DFT results

## Y2Pt4Ga3Ge in P-4m2
r²SCAN results
shear modulus: 44.0 GPa
Young's modulus: 120 GPa
Poisson ratio: 0.36
density: 11.3 g/cm³
hydrostatic bulk modulus: 147 GPa
universal anisotropy index: 0.28

## Y8IrZn2 in C2/m
r²SCAN results
shear modulus: 22.0 GPa
Young's modulus: 58.2 GPa
Poisson ratio: 0.32
density: 5.85 g/cm³
hydrostatic bulk modulus: 55.0 GPa
universal anisotropy index: 3.0

## Y4FeAu in C2/c
r²SCAN results
shear modulus: 13.5 GPa
Young's modulus: 37.0 GPa
Poisson ratio: 0.37
density: 6.34 g/cm³
hydrostatic bulk modulus: 45.8 GPa
universal anisotropy index: 8.8

## Sc2Ni2Al in C2/c
r²SCAN results
shear modulus: 43.1 GPa
Young's modulus: 115 GPa
Poisson ratio: 0.33
density: 4.85 g/cm³
hydrostatic bulk modulus: 114 GPa
universal anisotropy index: 0.28